ZnPtSb (F-43m) was studied in r²SCAN, where its resistivity at 300 K equals 12 μΩ cm.
Within LDA, AgZnCl$_{3}$ (Cmc2$_{1}$) (remark: without LO-TO splitting) is found to have a highest zone-center phonon of 337 cm-1.